formula	symmetry	case	method	remark	result
MgCdS2	P-4m2	(100) slab, 18.3 Å thick film	HISS	-	electron affinity (EA) 3.55 eV
CaScZnGa	F-43m	-	r²SCAN+SOC	doubtful: it includes the strain energy of another functional's geometry	ΔEf -0.41 eV/atom
Sc2Cu2Zn3	C2/m	-	DFT-PBEsol	-	DOS within ~0.4 eV of EF 0.596 states/eV per atom
Sc2CoAl8	P4/mmm	Nb_{Sc}, on 1 of 8 sublattice sites	DFT-r2SCAN	-	lattice constant a 4.083 Å; c-axis length 10.70 Å; ⟨d⟩ from the doped site to its 12 NNs 2.863 Å; change in cell volume per atom -0.884 %
Nb8Co	I4/mmm	(100) slab, 14.4 Å thick film	DFT-r2SCAN	doubtful: the cells may be in different spin or electronic states, so their differences needn't come from the stated change	specific surface energy 2.45 J m⁻²
CaSe2O5	C2/c	(001) slab, 10.7 Å thick film	DFT-r2SCAN	-	VBM depth below vacuum 6.79 eV
Ba3In2WO9	P-3m1	neutral In_{Ba} (site 2 of 2), 45-atom host supercell, chemical potentials taken from the elemental phases	r²SCAN+rVV10	-	defect formation enthalpy ΔHf 5.19 eV
Au4Ag5In	C2/m	(100) surface, 14.5 Å film	r²SCAN+D3(BJ)-ATM	-	specific surface energy 1.29 J m⁻²
U3As4	I-43d	Sb_{As}, on 1 of 16 sublattice sites	DFT-PBEsol	-	lattice constant a 8.403 Å; ⟨d⟩ from the doped site to its 9 NNs 3.047 Å; change in cell volume per atom 1.351 %
LiCrSe2	-	(11-20)-oriented film, slab thickness ca. 7 Å, Miller indices {110} referred to the underlying cubic lattice	DFT-r2SCAN	-	VBM depth below vacuum 4.96 eV
Sc2Ir3Rh3B4	P2/m	Pd substituting for Rh (site 1 of 3), 1 in 6	DFT-HSE06	-	energy of substitution 1.02 eV
FePt4Pd4	I4/mmm	(100) slab, 8.2 Å thick film	DFT-HSE06	doubtful: it includes the strain energy of another functional's geometry	specific surface energy 1.94 J m⁻²
In4BiTe3	I4/mmm	P_{Te} (site 1 of 2), on 1 of 12 sublattice sites	DFT-HSE06	-	DOS within ~0.4 eV of EF 0.291 states/eV per atom
Zr3NbCu2	P4/mmm	Ta_{Nb}, on 1 of 4 sublattice sites	optB88-vdW	doubtful: the result may owe much to the strain of another method's geometry	DOS within ~0.4 eV of EF 1.133 states/eV per atom
GaAl3N3Sb	-	two-dimensional (2D) nanosheet	DFT-PBEsol	doubtful	work function 4.61 eV
Pb4SnS5	I4/m	(110) slab, 6.6 Å thick film	DFT-HSE06	-	specific surface energy 0.25 J m⁻²